Computed values

formula	symmetry	method	result
Ca₂SnS₃	P3̄m1	GGA-PBEsol	elastic constant C13 44.44 GPa; elastic constant C33 102.7 GPa; elastic constant C44 49.34 GPa; Poisson's ratio (Hill average) 0.250; longitudinal speed of sound in a polycrystal 5.585 km/s; transverse speed of sound in a polycrystal 3.224 km/s
Y2Co2Te	P-6m2	GGA-PBEsol	elastic constant C13 66.27 GPa; elastic constant C33 139.5 GPa; elastic constant C44 48.41 GPa; largest spin moment on one atom 0.408 μB; Poisson's ratio (Hill average) 0.300; longitudinal speed of sound in a polycrystal 4.789 km/s
CaZnOSe	P63mc	GGA-PBEsol	elastic constant C13 42.72 GPa; elastic constant C33 92.64 GPa; elastic constant C44 28.94 GPa; Poisson's ratio (Hill average) 0.298; longitudinal speed of sound in a polycrystal 4.916 km/s; transverse speed of sound in a polycrystal 2.637 km/s
Sr4PbS5	I4/mmm	GGA-PBEsol	elastic constant C13 18.44 GPa; elastic constant C33 126.2 GPa; elastic constant C44 22.61 GPa; Poisson's ratio (Hill average) 0.248; longitudinal speed of sound in a polycrystal 4.677 km/s; transverse speed of sound in a polycrystal 2.708 km/s
LaYS₂	P4/mmm	HSE	elastic constant C13 26.83 GPa; elastic constant C33 224.1 GPa; elastic constant C44 24.71 GPa; Poisson's ratio (Hill average) 0.291; longitudinal speed of sound in a polycrystal 5.393 km/s; transverse speed of sound in a polycrystal 2.927 km/s
CaMg₂PAs	P3m1	GGA-PBEsol	elastic constant C13 28.98 GPa; elastic constant C33 93.41 GPa; elastic constant C44 45.40 GPa; Poisson's ratio (Hill average) 0.211; longitudinal speed of sound in a polycrystal 6.146 km/s; transverse speed of sound in a polycrystal 3.718 km/s
TiRhAl₂	P6̄m2	LDA	elastic constant C13 114.9 GPa; elastic constant C33 276.3 GPa; elastic constant C44 100.9 GPa; Poisson's ratio (Hill average) 0.277; longitudinal speed of sound in a polycrystal 6.535 km/s; transverse speed of sound in a polycrystal 3.627 km/s
LiCa₂PSe	P4/mmm	GGA-PBEsol	elastic constant C13 2.94 GPa; elastic constant C33 90.43 GPa; elastic constant C44 8.30 GPa; Poisson's ratio (Hill average) 0.265
Ag₂CuZn	P4mm	GGA-PBEsol	elastic constant C13 121.1 GPa; elastic constant C33 133.1 GPa; elastic constant C44 70.41 GPa; Drude plasma energy (mean over directions) 8.604 eV; Drude plasma energy (in the basal plane) 8.795 eV; Drude plasma energy (along c) 8.207 eV
Cu₂InBSe₄	I4̄	SG4	elastic constant C13 66.52 GPa; elastic constant C33 107.2 GPa; elastic constant C44 38.28 GPa; Poisson's ratio (Hill average) 0.333; longitudinal speed of sound in a polycrystal 4.479 km/s; transverse speed of sound in a polycrystal 2.242 km/s
CsLiCdO₂	P3m1	GGA-PBEsol	elastic constant C13 50.12 GPa; elastic constant C33 112.3 GPa; elastic constant C44 26.57 GPa; Poisson's ratio (Hill average) 0.312; longitudinal speed of sound in a polycrystal 4.029 km/s; transverse speed of sound in a polycrystal 2.108 km/s
TiRuPdGa	I-4m2	GGA-PBEsol	elastic constant C13 171.2 GPa; elastic constant C33 282.1 GPa; elastic constant C44 97.64 GPa; Drude plasma energy (mean over directions) 4.372 eV; Drude plasma energy (in the basal plane) 1.380 eV; Drude plasma energy (along c) 7.317 eV
ScAuAg₂	P4mm	GGA-PBEsol	elastic constant C13 97.88 GPa; elastic constant C33 147.4 GPa; elastic constant C44 55.02 GPa; Drude plasma energy (mean over directions) 5.022 eV; Drude plasma energy (in the basal plane) 4.595 eV; Drude plasma energy (along c) 5.784 eV
YHBr₂	P6₃/mmc	rVV10	elastic constant C13 10.04 GPa; elastic constant C33 35.76 GPa; elastic constant C44 7.84 GPa; Poisson's ratio (Hill average) 0.258
MgCuZn	I4mm	GGA-PBEsol	elastic constant C13 67.20 GPa; elastic constant C33 90.28 GPa; elastic constant C44 74.20 GPa; Drude plasma energy (mean over directions) 7.937 eV; Drude plasma energy (in the basal plane) 8.088 eV; Drude plasma energy (along c) 7.628 eV
ZrNbP2	R3m	GGA-PBEsol	elastic constant C13 144.3 GPa; elastic constant C33 250.1 GPa; elastic constant C44 120.2 GPa; Drude plasma energy (mean over directions) 4.099 eV; Drude plasma energy (in the basal plane) 3.893 eV; Drude plasma energy (along c) 4.482 eV
Sr₂CdCu	R3m	GGA-PBEsol	elastic constant C13 12.10 GPa; elastic constant C33 23.34 GPa; elastic constant C44 7.34 GPa; Drude plasma energy (mean over directions) 4.169 eV; Drude plasma energy (in the basal plane) 4.304 eV; Drude plasma energy (along c) 3.885 eV
Ga₂AlBN₄	R3m	GGA-PBEsol	elastic constant C13 100.1 GPa; elastic constant C33 519.6 GPa; elastic constant C44 98.49 GPa; Poisson's ratio (Hill average) 0.329; Vickers hardness (empirical estimate) 12.52 GPa; longitudinal speed of sound in a polycrystal 8.107 km/s
HfIn₂Al	I4̄m2	GGA-PBEsol	elastic constant C13 52.91 GPa; elastic constant C33 171.0 GPa; elastic constant C44 59.82 GPa; Poisson's ratio (Hill average) 0.244; longitudinal speed of sound in a polycrystal 4.421 km/s; transverse speed of sound in a polycrystal 2.572 km/s
CsLaTl2I6	R3	GGA-PBEsol	elastic constant C13 7.87 GPa; elastic constant C33 10.56 GPa; elastic constant C44 3.58 GPa; Poisson's ratio (Hill average) 0.405; longitudinal speed of sound in a polycrystal 1.605 km/s; transverse speed of sound in a polycrystal 0.642 km/s
YTlGeCl₆	P312	LDA	elastic constant C13 16.93 GPa; elastic constant C33 21.98 GPa; elastic constant C44 8.24 GPa; Poisson's ratio (Hill average) 0.385; longitudinal speed of sound in a polycrystal 2.878 km/s; transverse speed of sound in a polycrystal 1.242 km/s
Mg₂CdZn₂Te₅	I4̄m2	HSEsol	elastic constant C13 37.29 GPa; elastic constant C33 61.29 GPa; elastic constant C44 22.39 GPa; Poisson's ratio (Hill average) 0.329; longitudinal speed of sound in a polycrystal 3.690 km/s; transverse speed of sound in a polycrystal 1.861 km/s
LaLuO₃	P6̄m2	GGA-PBEsol	elastic constant C13 53.22 GPa; elastic constant C33 334.4 GPa; elastic constant C44 31.91 GPa; Poisson's ratio (Hill average) 0.341; longitudinal speed of sound in a polycrystal 5.155 km/s; transverse speed of sound in a polycrystal 2.534 km/s
Mg2CdZn2Se5	I-4m2	GGA-PBEsol	elastic constant C13 46.87 GPa; elastic constant C33 72.13 GPa; elastic constant C44 25.98 GPa; Poisson's ratio (Hill average) 0.343; longitudinal speed of sound in a polycrystal 4.187 km/s; transverse speed of sound in a polycrystal 2.046 km/s